Simulation summary

r²SCAN gives SrAgGe2 in P2_1/m a wavelength (dip in reflectance) of 650 nm and a reflectance (dip in reflectance) of 40 %.